Calculated properties

orthorhombic calcium magnesium silicide (space group Pnma), neutral magnesium on the silicon site, 24-atom cell, chemical potentials of the pure elements
functional: PBEsol
E_f: 2.22 eV

GaAlP2 (space group R3m), neutral Ga interstitial, 28-atom cell, from the pure elements
functional: SCAN
remark: doubtful: it includes the strain energy of another functional's geometry
E_f: 3.87 eV

hexagonal La2O3 (space group P-3m1), neutral La vacancy, 30-atom cell, O-rich
functional: r²SCAN
E_f: 4.39 eV

LiCu3O2 (space group R-3m), neutral O interstitial, 24-atom cell, from the pure elements
functional: r²SCAN
remark: doubtful: it includes the strain energy of another functional's geometry
E_f: -0.23 eV